- monoclinic HfO2 (P21/c), interstitial C, in its lowest form at each charge: r²SCAN (remark: not checked against measurements) charge-state +1 relaxation volume, Fermi level pinned to the valence band edge 3.5 Å³, trace of the relaxation volume tensor for q = +1, E$_{F}$ at the CBM 4.4 Å³
- Si(100)-(2×1) fully covered by NH$_{2}$–Si–Si–H dimers, all oriented the same way within the row, etch step (*Si)2(*SiH)Si(NH2) + HF(g) + H2O(g) → (*Si)(*SiH)SiF(NH2) + *SiH + H2O(g) (HF breaking the Si-Si back bond, with H2O as the proton's relay), periodic slab with a lateral area of 1.18 nm²: HSE06-D3(BJ)//r2SCAN+rVV10 (remark: r2SCAN+rVV10 missed its lab check on barriers) E$_{act}$ (adsorbed reactants → TS) 2.26 eV, energy of the transition state with respect to the infinitely separated reactants 1.02 eV, E(TS) − E(adsorbed products) 1.90 eV
- C/Ir(111) (single adatom): GGA-PBEsol (remark: the same calculation in r2SCAN+rVV10 missed its lab check on barriers) surface migration energy by the hopping mechanism, easiest direction 0.793 eV
- low-density non-crystalline InGaZnO$_{4}$ (mass density 5.24 g/cm³), O atom (bonded to 3 Ga; 3.61 Å from the defect) at interstitial H (charge -1; as a hydroxyl; nearest metals In at 2.6 Å, Zn at 2.6 Å, Ga at 3.0 Å, Ga at 3.0 Å and Ga at 3.1 Å): LAK on r2SCAN geometries (remark: such values missed their lab check; a learned potential made the glass; metals trap two of the electrons, and in HSE06 such forms are almost never as stable as charge +1) ¹⁷O quadrupolar coupling constant C_Q 5.61 MHz
- amorphous In-Ga-Zn oxide (In:Ga:Zn = 1:1:4), O atom (bonded to 4 Zn; 3.67 Å from the defect) at an O vacancy (charge +2; the missing O was bonded to 1 In, 1 Ga and 1 Zn; nearest metals Ga at 1.9 Å, In at 2.1 Å, Zn at 2.3 Å, Zn at 3.2 Å and Zn at 3.3 Å): HSE06 on r2SCAN geometries (remark: such values missed their lab check; a learned potential made the glass; includes a lasting rearrangement of the glass) ¹⁷O quadrupolar coupling constant C_Q 1.35 MHz
- isolated neutral Sr–In diatomic system, in the lowest electronic state located: scalar-relativistic r2SCAN energy gap between the two lowest electronic configurations found at 0.3 Å 0.17 eV, energy gap between the two lowest electronic configurations found at 0.35 Å 0.27 eV, energy gap between the two lowest electronic configurations found at 0.4 Å 0.20 eV, energy gap between the two lowest electronic configurations found at 0.45 Å 0.92 eV, energy gap between the two lowest electronic configurations found at 0.5 Å 0.57 eV, energy gap between the two lowest electronic configurations found at 0.6 Å 0.18 eV
- clean NiAl(110), Ti atom (bonded to 4 O, and to Ni of the surface) of intact adsorbed Ti(OMe)4, adsorbed at an areal density of 1.08/nm²: r2SCAN on r2SCAN+rVV10 geometries atoms-in-molecules (AIM) charge on Ti in the ground state 1.97 e, final-state Bader charge of Ti, including the core-hole charge 1.60 e, number of electrons gained by the adsorbate on core-hole formation from Bader analysis, which overestimates the charge transfer 1.20
- bare α-Al2O3(0001), ordered monolayer of the sulfonic acid C8H18O3S (R-SO3H → RSO3* + H*, R = octyl, H* on a surface anion), 2.56 molecules per nm², 1 per cell: r2SCAN+rVV10 on rev-vdW-DF2 geometries (remark: not checked against measurements) energy of reaction per attached molecule starting from the unfunctionalised substrate and the gas (negative if downhill) -3.50 eV
- gaseous ZrHCl2, name: dichlorohydridozirconium: binary-encounter-Bethe (BEB) theory on Hartree-Fock orbitals with an ωB97M-V threshold (remark: not checked against measurements; Hartree-Fock's electronic state may differ from DFT's) Maxwellian EII rate coefficient at kT_e = 2 eV 3.7e-16 m³/s, Maxwellian EII rate coefficient at kT_e = 3 eV 2.7e-15 m³/s, Maxwellian EII rate coefficient at kT_e = 5 eV 1.7e-14 m³/s, Maxwellian EII rate coefficient at kT_e = 10 eV 8.3e-14 m³/s
- Si(CH3)2(OC(CH3)(CHC(CH3)(O))) adsorbed on Mo(110): rev-vdW-DF2 length of the longest Si-C bond within the adsorbed species 1.91 Å
- Ge (germanium), Zn$_{\mathrm{i}}$ migration, path: the lowest for long-range travel, charge +2: HSE diffusion energy barrier 0.23 eV
- gas-phase reaction [InMe3]2 → 2 InMe3: PBE0-D3(BJ) ΔH$_{diss}$(298 K) 32.5 kJ mol⁻¹, ΔS$_{rxn}$ at 298 K and 1 bar 177 J/(mol K)
- amorphous Si$_{46}$N$_{32}$C$_{26}$H$_{28}$ (SiCN:H, [H] = 21 at.%), reaction Si-C + NH3 → Si-NH2 + H-C of one molecule with one Si-C bond, at one 1.92 Å bond picked for a low transition state, with the attacked Si bonded to 1 H, 1 N and 2 C, and the leaving C to 1 H and 3 Si at angles of 97°, 112° and 133° to the bond: r2SCAN on r2SCAN+rVV10 geometries (remark: the same calculation in r2SCAN+rVV10 missed its lab check on reaction energies; the glass is a bond-switching model; this glass's gap and easiest reactions may be those of defects) reaction energy relative to the gas-phase molecule and the pristine glass (negative = exothermic) -0.20 eV
- gaseous ScCl3⁺, doublet, cation of: scandium trichloride: ωB97X-D3(BJ) Hirshfeld atomic charge of Sc 0.93 e, least positive Hirshfeld charge at a single Cl center -0.09 e, most positive Hirshfeld charge on a single Cl atom 0.08 e, Hirshfeld N$_{α}$ − N$_{β}$ for the Sc atom 0.00, minimum stockholder (Hirshfeld) spin population at an individual Cl atom 0.00, maximum Hirshfeld spin population on a single Cl atom 0.50
- isolated neutral Co–Re diatomic system, lowest state found, referenced to the free atoms: scalar-relativistic LDA (remark: not checked against measurements; lacks spin-orbit coupling, which matters here) E$_{int}$ at R = 1 Å 128.6 eV, E$_{int}$ at R = 1.1 Å 74.10 eV, E$_{int}$ at R = 1.2 Å 41.42 eV, E$_{int}$ at R = 1.3 Å 22.01 eV, E$_{int}$ at R = 1.4 Å 10.65 eV, E$_{int}$ at R = 1.5 Å 4.102 eV
- a-WO$_{3}$ surface (4.1 OH nm⁻²) representing the native oxide of tungsten, reaction O-H* + Ru(tmm)(CO)3 → O-Ru(CO)3(tmm·H)* (Ru(tmm)(CO)3 = tricarbonyl(trimethylenemethane)ruthenium) at a full inhibitor layer of acetic acid (bound by AcOH + OH* → C2H3O2* + H2O; 3.4 per nm²), in-plane cell area 1.46 nm², pressure of the gas 10 Pa: transition-state theory on r2SCAN+rVV10 (remark: not checked against measurements; an unconfirmed saddle; one patch of a glass that a learned potential made; the product can fall back, so it assumes a further step that takes 1 s; with estimated vibrations) log10 of the net rate per site in s⁻¹ at 150 °C, ignoring competing reactions -18.4, log10 of the net rate per site in s⁻¹ at 250 °C, ignoring competing reactions -17.6, log10 of the net rate per site in s⁻¹ at 350 °C, ignoring competing reactions -17.0
- gaseous SnCl3(NMe2), name: trichloro(dimethylamido)tin: ωB97M-V//ωB97X-D3(BJ) Cl 3p contribution to the orbital occupied by the extra electron at the optimized anion geometry 42 %, Sn 5s contribution to the orbital occupied by the extra electron at the optimized anion geometry 32 %, Sn 5p contribution to the orbital occupied by the extra electron at the optimized anion geometry 16 %, root-mean-square (RMS) radius of the orbital occupied by the extra electron in the geometry-optimized anion 2.3 Å
- vacuum-separated ZrO$_{2}$ (001) slab containing 3 cation planes and constructed from the non-centrosymmetric orthorhombic structure (space group Pca2_1), 1 O²⁻ relocated to the positive face from the negative face for every 53 Å², 1 by 2 surface cell, polar direction parallel to c: r2SCAN+rVV10 (remark: not checked against measurements) bulk energy difference ΔE, parent phase minus monoclinic (P21/c) phase 34.8 meV per cation
- amorphous SiO$_{2}$ surface with an OH density of 4.1 nm⁻², reaction O-H* + AlCl3 → O-AlCl2* + HCl (first ligand exchange), 1.45 nm² slab cell: r2SCAN+rVV10 (remark: one patch of a glass that a learned potential made) transition-state interatomic distance of the H–Cl bond made in the reaction 1.50 Å, transition-state interatomic distance of the Al–O bond made in the reaction 1.80 Å, R(O-H) in the transition-state geometry, bond broken 1.27 Å, R(Al-Cl) in the transition-state geometry, bond broken 2.40 Å, minimum possible magnitude of the imaginary frequency at the saddle point 305 cm⁻¹
- amorphous HfO$_{2}$ layer between (001)-oriented TaN electrodes with an additional 4.8 oxygen atoms per square nanometre, Hf atom (bonded to 5 O at 2.02 to 2.56 Å and 1 N at 2.29 Å; 2.6 Å into the amorphous HfO2 from the electrode's outer plane) in a stack: r2SCAN ΔSCF (remark: atoms' shifts narrowly missed their lab check; one small model of the interface; the stack has a lower, rebuilt form; a final state screened by an electron from the metal, up to 1 eV under the poorly screened one; the oxide's binding energies are probably too high) Hf 4f chemical shift with respect to HfF$_{4}$ vapour (solid's binding energy from the Fermi level, vapour's from the vacuum level) -8.19 eV
- gaseous GaMeCl2⁺, doublet, cation of: dichloro(methyl)gallium: ωB97X-D3(BJ) zero-point energy correction 0.994 eV, smallest harmonic wavenumber 33 cm⁻¹, largest harmonic wavenumber 3256 cm⁻¹
- bare (111) face of platinum, reaction RuCp2 → Ru(C5H5)* + C5H5* (RuCp2 = bis(cyclopentadienyl)ruthenium), in-plane cell area 1.07 nm², pressure of the gas 10 Pa: transition-state theory on r2SCAN+rVV10 (remark: this method missed its lab check on sticking probabilities; a higher saddle may lie on the way; crowded by its periodic images; its electronic state is in doubt; the adsorbed molecule has a nearly broken bond) log10 of the net rate per site in s⁻¹ at 150 °C, ignoring competing reactions 4.2, log10 of the net rate per site in s⁻¹ at 250 °C, ignoring competing reactions 4.1, log10 of the net rate per site in s⁻¹ at 350 °C, ignoring competing reactions 4.0, log10 of the net rate per site in s⁻¹ at 450 °C, ignoring competing reactions 3.7
- cyclo[CH(SiH3)CHCHCHCH] adsorbed on Ni-terminated δ-Ni2Si(100) (axes b < a < c): rev-vdW-DF2 (remark: this method missed its lab check on binding energies) G$_{ads}$ (harmonic), 10 Pa, 200 °C -1.60 eV, G$_{ads}$ (harmonic), 10 Pa, 300 °C -1.29 eV, G$_{ads}$ (harmonic), 10 Pa, 400 °C -0.98 eV
- the reaction CH3OH* → CH2OH* + H* on Rh(111) precovered with 9.9 CO per nm², 1.01 nm² cell: r2SCAN+rVV10//rev-vdW-DF2 (remark: the same calculation in rev-vdW-DF2 missed its lab check on clean surfaces' barriers; the barrier may be too high, as the path starts above the reactants' lowest state; any barrier to entering the layer is left out; the slab's lower magnetic state isn't used) transition-state energy relative to the gas-phase reactant 0.05 eV